Computed values

r²SCAN predicts that CdSnO2 in I-42d has a volumetric mass density of 6.197 g/cc, a mean NN distance of 2.241 angstrom, a unit-cell edge length a of 5.146 angstrom, a c lattice constant of 10.65 angstrom and an average Sn-site bond length (4 nearest neighbors) of 2.281 angstrom.

HSE predicts that ordered KSe0.75S0.25 in P3m1 has a volumetric mass density of 2.610 g/cc, a mean NN distance of 2.839 angstrom, a unit-cell edge length a of 5.228 angstrom, a c lattice constant of 11.43 angstrom and an average K-site bond length (6 nearest neighbors) of 3.348 angstrom.

r²SCAN predicts that BaTl2Te4 in P4/nbm has a volumetric mass density of 6.374 g/cc, a mean NN distance of 2.998 angstrom, a unit-cell edge length a of 8.693 angstrom, a c lattice constant of 7.285 angstrom and an average Tl-site bond length (4 nearest neighbors) of 2.898 angstrom.

r²SCAN predicts that Ba4Bi2O in I4mm has a volumetric mass density of 6.159 g/cc, a mean NN distance of 3.054 angstrom, a unit-cell edge length a of 5.292 angstrom, a c lattice constant of 18.94 angstrom and an avg. 1NN shell distance (Ba site) of 3.557 angstrom.

r²SCAN gives Au2In3Ag in R3m a volumetric mass density of 10.26 g/cc, a mean NN distance of 2.778 angstrom, a unit-cell edge length a of 4.594 angstrom, a c lattice constant of 22.49 angstrom and an average Ag-site bond length (4 nearest neighbors) of 2.841 angstrom.

r²SCAN predicts that FeIrRh3 in Cm (remark: not the ground state) has a volumetric mass density of 13.57 g/cc, a mean NN distance of 2.652 angstrom, a unit-cell edge length a of 8.450 angstrom, a b lattice parameter of 3.811 angstrom, a c lattice constant of 5.976 angstrom and a conventional unit-cell parameter β of 134.9 deg.

r²SCAN predicts that Cs2HOCl in P2_1/m has a volumetric mass density of 3.705 g/cc, a mean NN distance of 2.216 angstrom, a unit-cell edge length a of 6.949 angstrom, a b lattice parameter of 4.715 angstrom, a c lattice constant of 9.159 angstrom and a conventional unit-cell parameter β of 108.1 deg.

r²SCAN predicts that MgCdZnS3 in Cm has a volumetric mass density of 3.683 g/cc, a mean NN distance of 2.391 angstrom, a unit-cell edge length a of 13.23 angstrom, a b lattice parameter of 3.973 angstrom, a c lattice constant of 5.657 angstrom and a conventional unit-cell parameter β of 115.3 deg.

r²SCAN predicts that V2Pd5Pt in I4/mmm (remark: not the ground state) has a volumetric mass density of 11.78 g/cc, a mean NN distance of 2.736 angstrom, a unit-cell edge length a of 5.471 angstrom, a c lattice constant of 7.805 angstrom and an average Pt-site bond length (12 nearest neighbors) of 2.744 angstrom.

r²SCAN gives Cd3STe2 in Cmc2_1 a volumetric mass density of 5.468 g/cc, a mean NN distance of 2.650 angstrom, a unit-cell edge length a of 13.44 angstrom, a b lattice parameter of 7.721 angstrom, a c lattice constant of 7.310 angstrom and an average Cd-site bond length (4 nearest neighbors) of 2.745 angstrom.

r²SCAN+rVV10 gives GeNb3C3Sn in Pmm2 a volumetric mass density of 6.257 g/cc, a mean NN distance of 2.149 angstrom, a unit-cell edge length a of 3.469 angstrom, a b lattice parameter of 3.484 angstrom, a c lattice constant of 11.11 angstrom and an avg. 1NN shell distance (Nb site) of 2.082 angstrom.

r²SCAN predicts that ZrNbRu in I4mm has a volumetric mass density of 8.899 g/cc, a mean NN distance of 2.774 angstrom, a unit-cell edge length a of 3.219 angstrom, a c lattice constant of 10.27 angstrom and an average Zr-site bond length (14 nearest neighbors) of 3.056 angstrom.

GGA-PBEsol predicts that BaRu2Sb2 in I4/mmm has a volumetric mass density of 8.264 g/cc, a mean NN distance of 2.771 angstrom, a unit-cell edge length a of 4.453 angstrom, a c lattice constant of 11.82 angstrom and an average Ru-site bond length (4 nearest neighbors) of 2.573 angstrom.

r²SCAN gives InNbO4 (indium niobate) in C2/m a volumetric mass density of 5.252 g/cc, a mean NN distance of 1.942 angstrom, a unit-cell edge length a of 13.27 angstrom, a b lattice parameter of 3.891 angstrom, a c lattice constant of 6.973 angstrom and a conventional unit-cell parameter β of 107.3 deg.

r²SCAN gives NaNbS3 in R-3 a volumetric mass density of 3.090 g/cc, a mean NN distance of 2.431 angstrom, a unit-cell edge length a of 6.441 angstrom, a c lattice constant of 19.03 angstrom and an avg. 1NN shell distance (S site) of 2.338 angstrom.

HSE gives Al3BAs4 in Pmm2 a volumetric mass density of 3.984 g/cc, a mean NN distance of 2.278 angstrom, a unit-cell edge length a of 3.826 angstrom, a b lattice parameter of 7.739 angstrom, a c lattice constant of 5.511 angstrom and an avg. 1NN shell distance (As site) of 2.324 angstrom.